Computed values

When rutile TiO2 with 1 S for O in 16 formula units (stress-free, space group Fmm2, the ideal rutile cell's axes a ≤ b, single domain at 0 K and fixed strain) is calculated with r²SCAN+rVV10 with PBEsol's Born charges and ε∞ (remark: this method missed its lab check; the rutile cell can't hold a distortion that may lower it; the cell is polar, so this may be a frozen ferroelectric's response; undoped rutile TiO2 comes out much too soft), the c-axis relative permittivity between −1 and +1 MV/cm is 249, the induced polarization along c at 1 MV/cm is 21.97 μC/cm² and the energy storage density at 1 MV/cm along c is 9.60 J/cm³.
We ran LDA on perovskite SrHfO3 with 1 Bi for Sr and 1 Li for Sr in 8 formula units (lowest arrangement found, stress-free, space group Pm, pseudocubic axes a ≤ b ≤ c, single domain at 0 K and fixed strain) (remark: not checked against measurements; the cell is polar, so this may be a frozen ferroelectric's response) and found that its c-axis relative permittivity between −1 and +1 MV/cm is 84.1, its induced polarization along c at 1 MV/cm is 7.35 μC/cm² and its energy storage density at 1 MV/cm along c is 2.87 J/cm³.
We ran GGA-PBEsol on a (111) superlattice of perovskite BaTiO3 and BaSnO3 (1 and 1 cation planes in turn, stress-free, space group Fm-3m, pseudocubic axes a ≤ b ≤ c, single domain at 0 K and fixed strain) (remark: the same calculation in r2SCAN+rVV10 missed its lab check) and found that its out-of-plane dielectric constant between fields of ±1 MV/cm is 32.3, its induced dipole moment per unit volume perpendicular to the layers at 1 MV/cm is 2.77 μC/cm² and its stored energy density at an out-of-plane field of 1 MV/cm is 1.37 J/cm³.
We ran GGA-PBEsol on perovskite CaTiO<sub>3</sub>:Sr,Zr (1 Sr_Ca + 1 Zr_Ti per 8 f.u.) (one quasi-random cell, stress-free, space group P1, pseudocubic axes a ≤ b ≤ c, single domain at 0 K and fixed strain) (remark: the same calculation in r2SCAN+rVV10 missed its lab check; the perovskite cell's tilts and polarity may come from its cation order; the cell is polar, so this may be a frozen ferroelectric's response; r2SCAN+rVV10 overestimates undoped CaTiO3's permittivity) and found that its dielectric constant along a between fields of ±1 MV/cm is 180, its change in a-axis polarization from 0 to 1 MV/cm for the field polarity with the smaller response is 15.04 μC/cm², its stored energy density ∫E dP from 0 to 1 MV/cm along a, in the stiffer sense is 5.47 J/cm³, its change in a-axis polarization from 0 to 1 MV/cm for the field polarity with the larger response is 16.58 μC/cm² and its W<sub>st</sub> (1 MV/cm, E ∥ a, softer sense) is 4.82 J/cm³.
We ran LDA on layered perovskite Sr<sub>5</sub>Ti<sub>4</sub>O<sub>13</sub> (Ruddlesden-Popper) with 1 Al and 1 Nb in place of Ti for every 2 formula units (lowest arrangement found, stress-free, space group C2, the ideal Ruddlesden-Popper cell's axes a ≤ b, single domain at 0 K and fixed strain) (remark: the same calculation in r2SCAN+rVV10 missed its lab check) and found that its dielectric constant along b between fields of ±1 MV/cm is 96.5, its electric-field-induced polarisation in the b direction under 1 MV/cm is 8.46 μC/cm² and its stored energy density at 1 MV/cm along the b axis is 3.85 J/cm³.
We ran LDA on perovskite SrTiO<sub>3</sub> with 2 Sr replaced by Pb in a supercell of 8 formula units (one quasi-random cell, stress-free, space group Pm, pseudocubic axes a ≤ b ≤ c, single domain at 0 K and fixed strain) (remark: the same calculation in r2SCAN+rVV10 missed its lab check; the cell is polar, so this may be a frozen ferroelectric's response; omits the quantum motion that keeps real SrTiO3 non-polar) and found that its dielectric constant along a between fields of ±1 MV/cm is 255, its a-axis polarisation induced by a field of 1 MV/cm is 22.45 μC/cm² and its energy stored per unit volume at 1 MV/cm in the a direction is 7.05 J/cm³.
When perovskite BaTiO3 with 2 Na for Ba and 2 Ta for Ti in 8 formula units (one quasi-random cell, stress-free, space group Cm, pseudocubic axes a ≤ b ≤ c, single domain at 0 K and fixed strain) is calculated with LDA (remark: the same calculation in r2SCAN+rVV10 missed its lab check; seems to include a switch that may be irreversible; the cell is polar, so this may be a frozen ferroelectric's response), the dielectric constant along b between fields of ±1 MV/cm is 185, the b-axis induced polarization at E = 1 MV/cm (stiffer bias polarity) is 7.13 μC/cm², the dielectric energy density at 1 MV/cm applied in the less easily polarised sense of the b axis is 3.30 J/cm³, the induced polarization ΔP at E = 1 MV/cm in the more polarizable sense of b is 25.41 μC/cm² and the charged energy density for a b-axis field of 1 MV/cm with the dielectrically softer polarity is 4.84 J/cm³.
When a (001) superlattice of rock-salt MgO and ZnO (1 and 1 cation planes in turn, stress-free, space group P4/mmm, pseudocubic axes a ≤ b, single domain at 0 K and fixed strain) is calculated with r²SCAN+rVV10 with PBEsol's Born charges and ε∞ (remark: not checked against measurements; r2SCAN+rVV10 misses the rise in permittivity seen in real (Be,Mg)O films), the out-of-plane dielectric constant between fields of ±1 MV/cm is 14.4, the induced dipole moment per unit volume perpendicular to the layers at 1 MV/cm is 1.19 μC/cm² and the stored energy density at an out-of-plane field of 1 MV/cm is 0.59 J/cm³.
When a perovskite SrZrO<sub>3</sub> supercell of 8 formula units with 2 Sr replaced by Na and 1 O removed (lowest arrangement found, stress-free, space group Pm, pseudocubic axes a ≤ b ≤ c, single domain at 0 K and fixed strain) is calculated with LDA (remark: not checked against measurements; the cell is polar, so this may be a frozen ferroelectric's response), the c-axis relative permittivity between −1 and +1 MV/cm is 32.9, the induced polarization along c at 1 MV/cm is 2.83 μC/cm² and the energy storage density at 1 MV/cm along c is 1.41 J/cm³.
When potassium-substituted perovskite BaTiO<sub>3</sub> with 1 O vacancy, 2 K for Ba per 8 formula units (lowest arrangement found, stress-free, space group Cm, pseudocubic axes a ≤ b ≤ c, single domain at 0 K and fixed strain) is calculated with LDA (remark: the same calculation in r2SCAN+rVV10 missed its lab check; the field probably drives it into or near another form; the cell is polar, so this may be a frozen ferroelectric's response), the dielectric constant along b between fields of ±1 MV/cm is 187, the b-axis induced polarization at E = 1 MV/cm (stiffer bias polarity) is 5.24 μC/cm², the dielectric energy density at 1 MV/cm applied in the less easily polarised sense of the b axis is 2.39 J/cm³, the induced polarization ΔP at E = 1 MV/cm in the more polarizable sense of b is 27.67 μC/cm² and the charged energy density for a b-axis field of 1 MV/cm with the dielectrically softer polarity is 19.04 J/cm³.
When the Ruddlesden-Popper phase Sr<sub>5</sub>Ti<sub>4</sub>O<sub>13</sub> with 2 Sn substituted for Ti in a cell of 2 formula units (lowest arrangement found, stress-free, space group Cc, the ideal Ruddlesden-Popper cell's axes a ≤ b, single domain at 0 K and fixed strain) is calculated with LDA (remark: the same calculation in r2SCAN+rVV10 missed its lab check; functionals disagree on whether it's polar; the cell is polar, so this may be a frozen ferroelectric's response), the dielectric constant along b between fields of ±1 MV/cm is 117, the b-axis induced polarization at E = 1 MV/cm (stiffer bias polarity) is 8.73 μC/cm², the dielectric energy density at 1 MV/cm applied in the less easily polarised sense of the b axis is 3.88 J/cm³, the induced polarization ΔP at E = 1 MV/cm in the more polarizable sense of b is 11.84 μC/cm² and the charged energy density for a b-axis field of 1 MV/cm with the dielectrically softer polarity is 4.86 J/cm³.
When Sr<sub>4</sub>Hf<sub>3</sub>O<sub>10</sub> (Ruddlesden-Popper) ((001) film at -2% biaxial strain, space group P21/c, the ideal Ruddlesden-Popper cell's axes a ≤ b, single domain at 0 K and fixed strain) is calculated with GGA-PBEsol (remark: not checked against measurements; the Ruddlesden-Popper cell can't hold tilts that may lower it), the ΔD/(ε<sub>0</sub> ΔE) normal to the film between E = ±1 MV/cm is 19.9, the field-induced polarization perpendicular to the film at 1 MV/cm is 1.67 μC/cm² and the electrostatic energy density stored at 1 MV/cm along the film normal is 0.84 J/cm³.
When a TiO<sub>2</sub>/GeO<sub>2</sub> superlattice (anatase structure, (001) orientation) (5 and 1 cation planes in turn, stress-free, space group I-4m2, the ideal anatase cell's axes a ≤ b, single domain at 0 K and fixed strain) is calculated with r²SCAN+rVV10 with PBEsol's Born charges and ε∞ (remark: this method missed its lab check), the out-of-plane dielectric constant between fields of ±1 MV/cm is 20.0, the induced dipole moment per unit volume perpendicular to the layers at 1 MV/cm is 1.68 μC/cm² and the stored energy density at an out-of-plane field of 1 MV/cm is 0.84 J/cm³.
We ran GGA-PBEsol on rutile-type TiO<sub>2</sub> with 1 substitutional B on the Ti sublattice and 1 interstitial H per 16-formula-unit cell (lowest arrangement found, stress-free, space group P1, the ideal rutile cell's axes a ≤ b, single domain at 0 K and fixed strain) (remark: the same calculation in r2SCAN+rVV10 missed its lab check; the rutile cell can't hold a distortion that may lower it; the cell is polar, so this may be a frozen ferroelectric's response; undoped rutile TiO2 comes out much too soft) and found that its c-axis relative permittivity between −1 and +1 MV/cm is 200, its ΔP<sub>c</sub> at 1 MV/cm (E ∥ c, stiffer sense) is 16.68 μC/cm², its energy-storage density W at E = 1 MV/cm (E ∥ c, stiffer polarity) is 7.56 J/cm³, its field-induced polarization at 1 MV/cm along c (softer field polarity) is 18.58 μC/cm² and its dielectric energy storage density at 1 MV/cm along the more polarizable of the +c and −c directions is 8.60 J/cm³.
We ran LDA on a perovskite CaTiO<sub>3</sub> supercell of 8 formula units with 2 Ti replaced by Er and 1 O removed (lowest arrangement found, stress-free, space group P1, pseudocubic axes a ≤ b ≤ c, single domain at 0 K and fixed strain) (remark: the same calculation in r2SCAN+rVV10 missed its lab check; the cell is polar, so this may be a frozen ferroelectric's response; r2SCAN+rVV10 overestimates undoped CaTiO3's permittivity) and found that its dielectric constant along b between fields of ±1 MV/cm is 48.4, its b-axis induced polarization at E = 1 MV/cm (stiffer bias polarity) is 4.02 μC/cm², its dielectric energy density at 1 MV/cm applied in the less easily polarised sense of the b axis is 2.02 J/cm³, its induced polarization ΔP at E = 1 MV/cm in the more polarizable sense of b is 4.36 μC/cm² and its charged energy density for a b-axis field of 1 MV/cm with the dielectrically softer polarity is 2.26 J/cm³.
When TiO<sub>2</sub> (anatase, 16 f.u.) with Ti partially replaced by 1 Be and 2 Sb (lowest arrangement found, stress-free, space group P1, the ideal anatase cell's axes a ≤ b, single domain at 0 K and fixed strain) is calculated with r²SCAN+rVV10 with PBEsol's Born charges and ε∞ (remark: this method missed its lab check; the cell is polar, so this may be a frozen ferroelectric's response), the dielectric constant along a between fields of ±1 MV/cm is 48.6, the change in a-axis polarization from 0 to 1 MV/cm for the field polarity with the smaller response is 4.16 μC/cm², the stored energy density ∫E dP from 0 to 1 MV/cm along a, in the stiffer sense is 2.04 J/cm³, the change in a-axis polarization from 0 to 1 MV/cm for the field polarity with the larger response is 4.26 μC/cm² and the W<sub>st</sub> (1 MV/cm, E ∥ a, softer sense) is 2.10 J/cm³.
When a rock-salt MgO supercell with 4 of its 16 Mg atoms replaced by Cd (one quasi-random cell, stress-free, space group P1, pseudocubic axes a ≤ b ≤ c, single domain at 0 K and fixed strain) is calculated with r²SCAN+rVV10 with PBEsol's Born charges and ε∞ (remark: not checked against measurements; r2SCAN+rVV10 misses the rise in permittivity seen in real (Be,Mg)O films), the c-axis relative permittivity between −1 and +1 MV/cm is 15.0, the induced polarization along c at 1 MV/cm is 1.24 μC/cm² and the energy storage density at 1 MV/cm along c is 0.62 J/cm³.
We ran LDA on a rock-salt BaO supercell with 2 of its 16 Ba atoms replaced by Mg (one quasi-random cell, stress-free, space group Cm, pseudocubic axes a ≤ b ≤ c, single domain at 0 K and fixed strain) (remark: not checked against measurements; the cell is polar, so this may be a frozen ferroelectric's response) and found that its dielectric constant along b between fields of ±1 MV/cm is 31.0, its b-axis induced polarization at E = 1 MV/cm (stiffer bias polarity) is 2.61 μC/cm², its dielectric energy density at 1 MV/cm applied in the less easily polarised sense of the b axis is 1.29 J/cm³, its induced polarization ΔP at E = 1 MV/cm in the more polarizable sense of b is 2.70 μC/cm² and its charged energy density for a b-axis field of 1 MV/cm with the dielectrically softer polarity is 1.35 J/cm³.
We ran GGA-PBEsol on perovskite-phase BaZrO<sub>3</sub> with 1 indium and 1 niobium co-substituted for zirconium in every 8 formula units (lowest arrangement found, stress-free, space group P-1, pseudocubic axes a ≤ b ≤ c, single domain at 0 K and fixed strain) (remark: not checked against measurements; its symmetry isn't settled) and found that its dielectric constant along a between fields of ±1 MV/cm is 74.9, its a-axis polarisation induced by a field of 1 MV/cm is 6.54 μC/cm² and its energy stored per unit volume at 1 MV/cm in the a direction is 3.10 J/cm³.